Computed values

According to DFT (r2SCAN), monoclinic ScAlN2 (C2/m) (remark: doubtful: it includes the strain energy of another functional's geometry) has a heat of formation of -1.7 eV atom⁻¹.

At the DFT (PBE) level, trigonal In4Ga4P3As5 (P3m1) shows a heat of formation of -0.3 eV atom⁻¹.

At the r2SCAN+SOC level, trigonal InAl2As2P (P3m1) shows a heat of formation of -0.6 eV atom⁻¹.

At the SevenNet-l3i5 (machine-learned potential) level, TaSnS3Te (P3m1) (remark: doubtful: it includes the strain energy of another functional's geometry) shows a heat of formation of -0.4 eV atom⁻¹.